DFT results

At the r²SCAN level, rhombohedral PrBa2SbO6 [R-3] shows a field gradient Vzz (Ba) of 3.52 ×10²¹ V/m², a field gradient's asymmetry (Ba) of 0.00, a quadrupole coupling size (Ba) of 20.1 MHz, a highest NQR line (Ba) of 10.0 MHz, a field gradient Vzz (Sb) of 0.21 ×10²¹ V/m² and a field gradient's asymmetry (Sb) of 0.00.